Calculations on ZrNb$_5$ (Cmmm) with HSE yield a density of states within about 0.2 eV of the Fermi level of 1.238 states/eV per atom.

With OFR2, we obtain for Zr$_2$CSb (P6$_3$/mmc) a density of states within about 0.2 eV of the Fermi level of 0.524 states/eV per atom.

Calculations on V$_4$PdSi$_5$ (P4/mmm) with r²SCAN yield a computed band gap of 0.00 eV.

With r²SCAN, we obtain for Mn$_3$Pt (Pm-3m) (biaxially strained by +3% in the (110) plane) a magnetic moment of 2.89 μB/atom.